Computed values

amorphous In-Ga-Zn-O (In:Ga:Zn = 3:2:1), O atom (of a hydroxyl; neighbours In at 2.26 Å (which has 6 O), In at 2.28 Å (7 O), In at 2.39 Å (6 O), In at 2.54 Å (6 O); H at 0.981 Å; 0.98 Å from the defect) at interstitial H (charge +1; as a hydroxyl; nearest metals In at 2.6 Å, In at 2.7 Å, In at 2.7 Å, Ga at 2.8 Å and In at 3.0 Å), broadened by 1 eV, energy scale aligned to the experimental peak of ZnO by r2SCAN with half a core hole (remark: such values missed their lab check; a learned potential made the glass) -> O K-edge absorption onset at a cross section of 0.25 Mb 533.43 eV, spectral centroid Ec of the oxygen K-edge absorption in the range 528 to 548 eV 539.79 eV, oxygen K-edge absorption peak energy (1st of 3 peaks) 535.1 eV, O K-edge NEXAFS peak energy (2nd peak out of 3) 537.0 eV, position of the 3rd of 3 oxygen K-edge X-ray absorption peaks 540.5 eV
monoclinic HfO2, Nb_Hf–La_Hf, charge +1, spin 1/2, about C1 symmetry, nucleus: La with 7 O at 2.30 to 2.42 Å, part of the defect, 4.38 Å from the atom with the most spin by r2SCAN on HSE06 geometries -> site spin magnetisation (Voronoi-cell integration) 0.025 electrons